ZrO₂/SiO₂ gate stack on Si(001), Si dangling bond (backed by three Si) (charge -1; 0.2 Å into the Si from the Si/SiO2 interface at the channel's upper face; nearest its centre are Si at 0.0 Å, Si at 2.4 Å and Si at 2.4 Å) in a stack by PBEsol on HSE06 geometries (remark: atoms' shifts narrowly missed their lab check; one small model of the interface) → defect-induced initial-state Si 2p CLS of a single atom at 0.0 Å from the centre of the defect -0.98 eV, defect-induced initial-state Si 2p binding-energy shift for one atom 2.4 Å from the defect center (lower-valued of 2 site types at that distance) -0.53 eV, average initial-state Si 2p BE shift due to the defect for the 2 atoms in the higher-valued of 2 groups 2.4 Å from its center -0.42 eV, defect-induced initial-state O 1s CLS of a single atom at 3.4 Å from the centre of the defect -0.44 eV, defect-induced initial-state Si 2p CLS of a single atom at 3.7 Å from the centre of the defect -0.36 eV, defect-induced initial-state Si 2p CLS of a single atom at 3.8 Å from the centre of the defect -0.36 eV
reaction Sc(Me-amd)Cp2* → Sc(CH3NC(CH3)NCH2)Cp2* + H* on Al/Sc-terminated Al3Sc(111) precovered with 2.0 Me-amd per nm², 2.03 nm² cell, Me-amd: N,N'-dimethylacetamidinate by optB88-vdW//rev-vdW-DF2 (remark: the same calculation in rev-vdW-DF2 missed its lab check on clean surfaces' barriers) → activation energy from the adsorbed reactant 1.16 eV, saddle-point energy with respect to the gaseous reactant 0.06 eV
gaseous ZrBr4, name: zirconium tetrabromide by binary-encounter-Bethe (BEB) theory on G0W0 levels//ωB97X-D3(BJ) (remark: not checked against measurements) → total ionization cross section at an incident electron energy of 100 eV 19.5 Å², total ionization cross section at an incident electron energy of 200 eV 14.6 Å², total ionization cross section at an incident electron energy of 500 eV 8.22 Å², total ionization cross section at an incident electron energy of 1000 eV 4.89 Å²
TaSi₂ in P6₂22, hydrogen trapped by the silicon vacancy by r2SCAN+rVV10 on rescaled r2SCAN geometries (remark: not checked against measurements) → log10 of the vacancy concentration per host atom required to trap 50% of the H at 100 °C -14.3, log10 of the vacancy concentration per host atom required to trap 50% of the H at 400 °C -8.2, log10 of the vacancy concentration per host atom required to trap 50% of the H at 800 °C -5.4
trivalent silicon defect bonded to two Si atoms and one O atom near the interface of Al-doped HfO₂/SiO₂ on Si(001), 0.4 Å into the Si from interface 4, the lower (001) face of Si against SiO2, total charge 0, reaction: Si• + H2 → Si-H + H by HSE06 (remark: one path at one site in one model; the released atom ends up bonded, not free; an end point may not be fully relaxed; the path dips below its start; the reactants have a lower arrangement; this method missed its lab check) → E_IS − E(DB⁰) − E(H₂, gas) 0.25 eV
a single Al adatom at a B step (with a triangular microfacet) of Ir(111) by transition-state theory on PBEsol with r2SCAN+rVV10's prefactor (remark: the same calculation in r2SCAN+rVV10 missed its lab check on barriers) → rate constant k(25 °C) per path for descent of the step by hopping 1.4e+07 s⁻¹, rate constant k(100 °C) per path for descent of the step by hopping 1.8e+08 s⁻¹, rate constant k(250 °C) per path for descent of the step by hopping 3.1e+09 s⁻¹, rate constant k(400 °C) per path for descent of the step by hopping 1.5e+10 s⁻¹
amorphous InGaZnO_x (In/Ga/Zn molar ratio 1/3/6), O atom (bonded to 2 Ga and 1 Zn; 3.08 Å from the defect) at an O vacancy (charge +2; the missing O was bonded to 4 Zn; nearest metals Zn at 2.4 Å, Zn at 2.8 Å, Zn at 3.0 Å, Zn at 3.1 Å and Ga at 3.6 Å) by r2SCAN (remark: such values missed their lab check; a learned potential made the glass; includes a lasting rearrangement of the glass) → ¹⁷O QCC (C_Q) 5.57 MHz, quadrupole asymmetry parameter η 0.24
lanthanum interstitial in amorphous Na₂Si₂O₅, charge state q = +3, arithmetic mean over cells by r2SCAN (remark: not checked against measurements; a learned potential made the glass; a saddle is unconfirmed; a lower path may be missing) → E_m (10 Å, from lowest-energy site) 3.35 eV
4H-SiC, complex formed by a F-for-C substitution and a Si-on-C antisite defect, 4H polytype, charge 0, spin 1/2, on the quasi-cubic site of C and the quasi-cubic site of C, about C1 symmetry, nucleus: Si with 4 C at 1.85 to 1.90 Å, 2.97 Å from the atom with the most spin by HSE06 (remark: the isotropic part lacks core polarization) → smallest-magnitude principal value of the ²⁹Si hyperfine tensor -23.1 MHz, median-magnitude eigenvalue of A(²⁹Si) -23.7 MHz, ²⁹Si A-tensor eigenvalue of greatest magnitude -26.6 MHz
OH-terminated α-Al₂O₃(0001) with 15.3 bridging OH nm⁻², band of the Al-O stretch of OH bonded to two Al (mixed with the Al-O stretch of OH bonded to two Al and Ru; one mode per cell) at the reacting site after the step O-H* + Ru(EtCp)2 → O-Ru(EtCp)* + EtCpH, cell covering 1.4 square nanometres by rev-vdW-DF2 (remark: such values missed their lab check in r2SCAN+rVV10; the product may have lower forms; less sure, as it couples to atoms that were held) → harmonic wavenumber 616 cm-1
GaAs, complex formed by a Cu-for-Ga substitution and a Si-for-As substitution, lowest-energy configuration for each charge state by r2SCAN (remark: the pair may not be bound) → lowest principal value of the elastic dipole tensor for q = -3, E_F = E_VBM (positive = expansive) -1.2 eV, median eigenvalue of P_ij for q = -3 and E_F = E_v (positive = lattice expansion) -1.2 eV, P_max(q = -3, E_F = E_VBM), largest eigenvalue of the elastic dipole tensor (positive = expansion) -0.9 eV
AlN(101̄0), outermost Al atoms each bonded to one NH₂, outermost N atoms each bonded to one H, reaction N-AlMe(OiPr)* + N2H4 → N-Al(OiPr)(NHNH2)* + CH4 (co-reactant's ligand exchange; following N-H* + AlMe2(OiPr) → N-AlMe(OiPr)* + CH4; the grafted Al is bonded to one N and one NH2 of the surface), cell cross-section 0.93 nm² parallel to the surface by rev-vdW-DF2//r2SCAN+rVV10 (remark: not checked against measurements) → adsorption energy before reaction (negative if bound) -0.52 eV, reaction energy from separated reactants to separated products -0.57 eV, energy change from the separated reactants to the separated products, at the energetically preferred site found -1.11 eV, ΔE_rxn from the separated reactants to the adsorbed products, prior to desorption -0.78 eV, energy needed to release the adsorbed product into the gas phase 0.21 eV
baddeleyite (ZrO₂), complex formed by a Cl-for-O substitution and a F interstitial, lowest-energy configuration for each charge state by HSE06 (remark: not checked against measurements) → trap level E_t − E_v (0/−1) 5.01 eV, pressure derivative of the (0/-1) level position above the valence-band maximum 12 meV/GPa, d(E_C − E_T)/dp, 0/-1 level -15 meV/GPa
reaction PtCl2(CO)2* → PtCl2(CO)* + CO* on Si-terminated PtSi(011) (axes b < a < c) precovered with 2.5 H per nm², 1.58 nm² of surface per periodic cell by RPBE//rev-vdW-DF2 (remark: a lower path, on which other bonds change too, may exist; the clean surface's value is doubtful) → transition-state destabilisation relative to the clean surface, both energies referenced to the gas (positive = less stable) 0.30 eV
amorphous InGaZnO_x (In/Ga/Zn molar ratio 1/2/1), H atom (neighbours Zn at 1.71 Å (which has 3 O), In at 1.98 Å (4 O); nearest O at 2.72 and 2.80 Å) at an O vacancy holding one H (charge 0; as H on metal; the missing O was bonded to 1 In, 1 Ga and 1 Zn; nearest metals Zn at 1.7 Å, Ga at 2.0 Å, In at 2.6 Å, Ga at 3.1 Å and Ga at 3.3 Å) by HSE06 on r2SCAN geometries (remark: not checked against measurements; a learned potential made the glass; it may ionize in a larger cell; this form is never the stable one in HSE06) → isotropic hyperfine coupling a_iso(¹H) 79 MHz, smallest-magnitude eigenvalue of the ¹H hyperfine matrix 71.0 MHz, intermediate-magnitude principal value of the ¹H hyperfine tensor 71.0 MHz, principal value of A(¹H) with the largest magnitude 94.0 MHz
GaN in P6₃mc, O_i at a pure-edge threading dislocation with b = 1/3⟨11-20⟩, Burgers vector 1/3⟨11-20⟩, line along [0001], glide plane (1-100), core structure: 5/7 ring, one defect per 10.4 Å of line by r2SCAN → nearest-neighbour distance of O in the bulk, charge state 0 1.46 Å, Lowdin charge of O, bulk defect in charge state 0 -0.46 e, relaxation volume in the bulk, charge state 0 10.5 Å^3
InP(110) surface carrying 2.7 adsorbed chlorine atoms per nm², with no adsorbates beforehand, removal of one surface atom as PCl3(g), simulation cell with a 1.47 nm² cross-section parallel to the surface by RPBE//r2SCAN+rVV10 (remark: not checked against measurements; a rebuilt layer, which a real surface needn't reach; an upper bound) → removal energy at the easiest site found, with any ligands taken from the surface 2.78 eV
amorphous In-Ga-Zn oxide (In:Ga:Zn = 1:1:2), O atom (bonded to 1 In, 1 Ga and 1 Zn; to 1 In, 1 Ga and 2 Zn without the defect; 1.73 Å from the defect) at an O vacancy (charge 0; the missing O was bonded to 1 In and 2 Zn; nearest metals Zn at 1.9 Å, Zn at 2.0 Å, Ga at 2.7 Å, In at 2.7 Å and Zn at 3.5 Å) by r2SCAN (remark: such values missed their lab check; a learned potential made the glass; the sign means little, as η is near 1) → ¹⁷O QCC (C_Q) -3.18 MHz, quadrupole asymmetry parameter η 0.95
surface reaction SiFI₃(a) → SiI₃(a) + F(a) on the Si termination of HfSi(210) (unit cell axes b < c < a) by rev-vdW-DF2 (remark: this method missed its lab check; an adsorbate has partly split; it probably has a faster way to split) → activation energy from the adsorbed reactant 1.38 eV
hydrogenated amorphous silicon carbonitride (a-SiCN:H, 21 at.% H, Si₄₆N₃₂C₂₆H₂₈ cell), reaction Si-C + H2 → Si-H + H-C of one molecule with one Si-C bond, TS structure, single representative site, starting from Si-C length 1.9 Å, attacked Si coordination 3 N + 1 C, leaving C coordination 1 H + 3 Si, angles at C of 87, 123 and 136 deg to the bond by r2SCAN+rVV10 (remark: the glass is a bond-switching model; other bonds change too) → Bader charge on Si at the site of attack 2.99 e, Bader charge on the leaving C atom -1.80 e, Bader charge on the attacking H atom of the molecule -0.56 e, Bader charge q(H) of the transferred atom 0.15 e
reaction Cu(CH3C(O)CHC(CH2)O)(acac)* → Cu(acac)* + CH3C(O)CHC(CH2)O* on Al/Cu-terminated η2-CuAl(001) (axes b < c < a), acac: acetylacetonate by harmonic transition-state theory on rev-vdW-DF2 (remark: this method missed its lab check on barriers) → log10 of the forward rate constant in s⁻¹ at 200 °C -0.1, log10 of the forward rate constant in s⁻¹ at 300 °C 2.3, log10 of the forward rate constant in s⁻¹ at 400 °C 3.9, log10 of the backward rate constant in site⁻¹ s⁻¹ at 300 °C and unit coverages -3.4
Mg-doped GaAlAs₂ (P-4m2, 1.4×10²¹ cm⁻³, 12.5% of Al sites substituted), ordered alloy, periodic dopants in charge state q = 0, undoped lattice parameters from r2SCAN, w/o SOC by HSE06 on r2SCAN geometries (remark: not checked against measurements) → rigid-band E_V − E_F of the undoped host at the same hole density 0.292 eV, DOS(E_F) of the pristine host under equivalent rigid-band hole doping 7.4e+21 per eV per cm³
RuSi in Pm3̄m, vacancy-mediated Na diffusion, substitutional on the Si site, paired with V_Si by PBEsol on r2SCAN geometries (remark: not checked against measurements; activation energies built on it missed their lab check) → migration barrier in all three dimensions 2.24 eV, maximum saddle-point energy of the dopant-moving jumps, with the lowest dopant–vacancy pair as zero 2.24 eV
H-Si(111) surface, reaction GeH3SiH3(g) + H* → SiH3* + GeH4(g) (exchange with a surface group; the molecule's Si atom gives one of its own H atoms to the leaving group, and takes the surface's) at a surface Si atom, calculated in a cell of 1.15 square nanometers by transition-state theory on HSE06-D3(BJ)//r2SCAN+rVV10 with a CCSD(T) cluster correction (remark: not checked against measurements) → log_10 k(800 °C) for barrier crossing by the adsorbed reactant (k in s⁻¹) 2.9